* (101) NiIrGe$_{2}$ surface (Pmn2$_{1}$), slab: large: the study of adsorption in BEEF-vdW (on RPBE's structures) BEEF-vdW ensemble uncertainty in the H adsorption energy 0.12 eV, BEEF-vdW ensemble uncertainty in the S adsorption energy 0.15 eV, spread of the difference between the H* and S* binding energies across the BEEF-vdW ensemble 0.12 eV
* BaY2PdO5 (P4/mbm): G0W0 from r2SCAN lowest direct r2SCAN+G0W0 bandgap 4.26 eV, difference between the direct and fundamental band gaps (G0W0 from r2SCAN) 0.14 eV
* PdHf4Zr3O16 (P1), (100) surface: r2SCAN meta-GGA surface energy 1.2 J/m2
* ZnAu2SiS4 (P-42c): r2SCAN+rVV10 formation energy per atom -0.4 eV atom⁻¹
* AgIn$_{3}$TeSe$_{4}$ (P1): r2SCAN+rVV10 formation energy per atom -0.6 eV atom⁻¹
* InAlO$_{3}$ (Pna2$_{1}$), H$_{\mathrm{i}}$ defect: the study of a defect in DD-RSH-CAM (with r2SCAN's lattice and size correction) DD-RSH-CAM acceptor transition level of the defect relative to the valence band maximum 5.58 eV, deepest defect level from the nearest band edge (DD-RSH-CAM) 0.15 eV, H$_{i}$ donor transition level below the CBM, calculated with DD-RSH-CAM 0.15 eV, DD-RSH-CAM formation energy of H_i⁺ at the VBM referenced to H$_{2}$ gas -3.67 eV
* ZnMo$_{2}$O$_{4}$ (P2): r2SCAN+U mean atomic volume 12 Å³/atom
* Lu$_{3}$Cu$_{3}$Sb$_{4}$ (I-43d): r2SCAN+rVV10 bulk modulus K 90 GPa
* Ti$_{2}$TaO$_{2}$N (Pm): r2SCAN meta-GGA formation energy per atom -2.2 eV atom⁻¹
* Mg4HfSn4GeF30 (P1): r2SCAN meta-GGA formation energy per atom -3.2 eV atom⁻¹
* Ge$_{2}$Ta$_{2}$O$_{9}$ (C2/c): DD-r2SCANH with spin-orbit coupling calculated band gap 5.0 eV
* Cs$_{23}$AlTh$_{12}$Se$_{36}$ (Cm): HSEsol formation energy per atom -1.7 eV atom⁻¹
* PtRhSbTe$_{3}$ (P2$_{1}$): r2SCAN+rVV10 formation energy per atom -0.4 eV atom⁻¹
* (001) ordered Cs$_{2}$Ba$_{0.5}$Sr$_{0.5}$ThO$_{4}$ surface (C2/m): G0W0 from r2SCAN, with the vacuum from r2SCAN G₀W₀ ionization energy (IE) of the lowest-energy facet 2.92 eV, depth of the G0W0 quasiparticle conduction band edge below the vacuum level -1.32 eV
* Li$_{3}$In$_{3}$GeTe$_{4}$Se$_{4}$ (P-4): r2SCAN+rVV10 magnetic moment per atom 0.0 Bohr magnetons per atom
* (10-10) ordered In$_{1.25}$Ga$_{0.75}$O$_{3}$ surface (P6$_{3}$/mmc): r2SCAN meta-GGA surface energy 1.2 J/m2
* OsC$_{2}$O$_{2}$I$_{2}$ (P-1): r2SCAN meta-GGA high-frequency dielectric constant ε$_{∞}$ (r2SCAN) 4.07
* Hf$_{3}$Te$_{2}$ (I4/mmm): r2SCAN meta-GGA magnetic moment per atom 0.0 Bohr magnetons per atom
* (110) Cs$_{2}$SiF$_{6}$ surface (Fm-3m): r2SCAN meta-GGA surface energy 0.2 J/m2
* HfBe$_{4}$C$_{3}$ (R-3m): r2SCAN meta-GGA calculated density 6.28 g/cm³, energy above the convex hull of competing phases 45 meV atom⁻¹, atomization energy per atom 5.99 eV atom⁻¹, DOS(E$_{F}$) 0.05 per eV per atom
* Li$_{8}$NiMn$_{3}$O$_{12}$ (P2): r2SCAN+rVV10 (remark: the magnetic order is undecided) magnetic moment per atom 0.1 Bohr magnetons per atom
* (101) La$_{2}$RuN$_{3}$ surface (Immm): r2SCAN meta-GGA surface energy 1.3 J/m2
* GaAlN2 (Pna21), (120) surface: r2SCAN+rVV10 IP 5.9 eV
* KBa$_{8}$Cu$_{8}$P$_{8}$ (P-3m1): r2SCAN+rVV10 formation energy per atom -0.8 eV atom⁻¹
* Li3Hf9N11 (P-3m1): r2SCAN meta-GGA formation energy per atom -1.6 eV atom⁻¹
* (114) ZrCu$_{2}$Si$_{2}$ surface (I4/mmm): r2SCAN meta-GGA work function φ 4.3 eV
* (0001) Cu$_{56}$Au$_{12}$Si$_{9}$ surface (R-3), slab: large: BEEF-vdW, on RPBE's structures H adsorption energy (BEEF-vdW) 0.27 eV, O adsorption energy (BEEF-vdW) 2.00 eV, BEEF-vdW adsorption energy of H relative to that of O -1.73 eV
* ZrTi2GeSi5 (Cmcm): r2SCAN meta-GGA bulk modulus K 131 GPa
* (411) Sn$_{2}$O surface (Ibam): r2SCAN meta-GGA (remark: perhaps lowered by a distortion) surface energy 0.3 J/m2
* LiZnGaS$_{3}$ (Cm): r2SCAN+rVV10 formation energy per atom -1.1 eV atom⁻¹
* MoHg$_{7}$P$_{13}$ (P-3): r2SCAN+rVV10 calculated density 6.76 g/cm³, energy above the convex hull of competing phases 210 meV atom⁻¹, atomization energy per atom 2.62 eV atom⁻¹
* CaLa2ZrO6 (P21), (11-2) surface: r2SCAN meta-GGA surface energy 1.1 J/m2